Calculated properties

a mean-field microkinetic model on optB88-vdW//rev-vdW-DF2 (worse than guessing on published processes) run on Ni grown on Ni(111) by thermal ALD with NiCp2 as the precursor and N2O as the co-reactant, doses: 10 Pa for 2 s then 100 Pa for 10 s, with 5 s purges (remark: this model missed its lab check; the model has no sink for the precursor's carbon, so any that stays limits growth; no growth of Ni, with solid C favoured; that may be false, as this functional puts deposition too far uphill) finished: net per-cycle Ni growth at 100 °C = 0.00 atoms/nm², net per-cycle Ni growth at 200 °C = 0.00 atoms/nm²